zirconium nickel silicide ZrNi2Si2 in I4/mmm, -1.2% biaxial strain in the (001) plane by TM -> DOS near EF (about ±0.2 eV) 0.640 states/eV per atom, E_strain 3.299 meV per atom, ⟨σ∥⟩ (tension positive) -3.054 GPa
zirconium titanium carbide ZrTi5C6 in P4/mmm by HSE06 hybrid DFT (remark: doubtful: it includes the strain energy of another functional's geometry) -> formation energy per atom -0.97 eV per atom
CdNiC2O6 in R-3, +2% biaxial strain in the (0001) plane, other dimensions held by DFT (PBEsol) (remark: without LO-TO splitting) -> highest phonon wavenumber at q = 0 (without LO–TO splitting) 1373 cm-1
Ra4SO3 in C2/m by DFT (PBEsol) -> transverse sound velocity vt of the polycrystalline aggregate 1.506 km/s, Debye temperature from elastic constants 168.2 K, harmonic mean of the directional hole effective masses 1.031 mₑ
TiPtAl intermetallic in P6_3/mmc by HSE06 hybrid DFT -> calculated VBM–CBM gap 0.00 eV
CuPbBi intermetallic in F-43m, at 3 GPa by HSE06 hybrid DFT -> lowest q = 0 optical phonon frequency ν_opt (minus sign if imaginary) 61.29 cm-1
hafnium aluminum boride Hf3Al2B4 in R32 by PET-OMat-S (machine-learned potential) -> Debye temperature from elastic constants 520.1 K
ScHf2Pt3 intermetallic in P4/mmm by DFT (PBEsol) -> formation energy per atom -1.03 eV per atom